Calculated properties

## decomposition of adsorbed Al(CH3)3 to adsorbed Al(CH3)2 and adsorbed CH3 on Rh(211) with 5.6 preadsorbed Cl atoms per nm², slab area 1.07 × 10⁻¹⁴ cm² per cell
rev-vdW-DF2 results
remark: this method missed its lab check on clean surfaces' barriers; the saddle has no imaginary mode on a rigid slab; the layer rearranges into a higher form than its reference, and a lower one may exist
transition-state energy referenced to the vapour-phase reactant: -1.73 eV

## the reaction MoCl5* → MoCl4* + Cl* on Mo(321) precovered with 5.4 Si per nm², 1.11 nm² cell
r2SCAN+rVV10//rev-vdW-DF2 results
remark: the same calculation in rev-vdW-DF2 missed its lab check on clean surfaces' barriers
transition-state energy referenced to the vapour-phase reactant: -4.48 eV

## reaction Ru(dmbd)(CO)3* → Ru(CO)3* + dmbd* on Ru(10-15) precovered with 1.2 dmbd per nm², 1.69 nm² cell, dmbd: 2,3-dimethylbutadiene
r2SCAN+rVV10//rev-vdW-DF2 results
remark: the same calculation in rev-vdW-DF2 missed its lab check on clean surfaces' barriers
transition-state energy referenced to the vapour-phase reactant: -4.43 eV